Computed values

- Sc4HfTaCo6 [No. 139]: HSE12s magnetic moment per atom 0.33 μB/atom